Calculated properties

r²SCAN gives TiWRu2 [Pmma] a density of states within about 0.2 eV of the Fermi level of 0.563 states/eV per atom.
LDA (VWN) gives HfMoS₄ [P6̄m2] (remark: doubtful) a density of states within about 0.2 eV of the Fermi level of 0.152 states/eV per atom.